{"compound": "2H-CuCrO2", "system": "(11-20) surface, CuCrO2-terminated, with CuCrO2 beneath", "method": "r2SCAN+U", "filled surface states above valence top [eV]": 0.12, "empty surface states below conduction bottom [eV]": 0.79, "tensile surface stress averaged over directions [N/m]": 0.3}
{"compound": "spinel ZnGa2O4", "system": "(110) surface, terminated by a half-occupied layer of O, with a half-occupied layer of Ga, a half-occupied layer of O and ZnGaO2 beneath", "method": "DFT-r2SCAN", "filled surface states above valence top [eV]": 0.99, "tensile surface stress averaged over directions [N/m]": -0.6}
{"compound": "WOF3", "space_group": "P212121, no. 19", "system": "(100) surface, terminated by F (out of OF), with F, F, W, O (out of OF), OF, W, F, F, F, F, W, OF and OF beneath", "method": "r2SCAN+U", "filled surface states above valence top [eV]": 0.79, "tensile surface stress averaged over directions [N/m]": -0.1}
{"compound": "Na3In(PO4)2", "space_group": "C2/m, no. 12", "system": "(100) surface, terminated by a half-occupied layer of O, with Na beneath", "method": "DFT-r2SCAN", "filled surface states above valence top [eV]": 0.57, "empty surface states below conduction bottom [eV]": 0.48, "tensile surface stress averaged over directions [N/m]": 1.6}
{"compound": "AgMnSnS4", "space_group": "Imma, no. 74", "system": "(011) surface, terminated by a half-occupied layer of Sn, with Ag beneath", "method": "DFT-r2SCAN", "filled surface states above valence top [eV]": 0.11, "tensile surface stress averaged over directions [N/m]": 0.3}
{"compound": "Ca2LuRuO6", "space_group": "P21/c, no. 14", "system": "(10-1) surface, O-terminated, with O, O and Ca beneath", "method": "DFT-r2SCAN", "filled surface states above valence top [eV]": 0.10, "tensile surface stress averaged over directions [N/m]": 1.9}
{"compound": "spinel MgSc2S4", "system": "(111) surface, terminated by a half-occupied layer of Sc, with Mg beneath", "method": "DFT-r2SCAN", "filled surface states above valence top [eV]": 0.45, "tensile surface stress averaged over directions [N/m]": -0.1}
{"compound": "SrCo2(AsO4)2", "space_group": "P-1, no. 2", "system": "(001) surface, Sr-terminated, with 2 O beneath", "method": "r2SCAN+U", "filled surface states above valence top [eV]": 0.16, "tensile surface stress averaged over directions [N/m]": 0.0}